Computed values

Rb2U3O14Te2 (P-1) by r²SCAN (remark: without LO-TO splitting) → highest optical phonon frequency at Γ 840 cm⁻¹
NbCaF6 (C2/m) by r²SCAN (remark: without LO-TO splitting) → highest optical phonon frequency at Γ 643 cm⁻¹
PdSnS (P213) by r²SCAN (remark: without LO-TO splitting) → highest optical phonon frequency at Γ 293 cm⁻¹
GaNiZrLi (F-43m) by r²SCAN (remark: without LO-TO splitting) → highest optical phonon frequency at Γ 438 cm⁻¹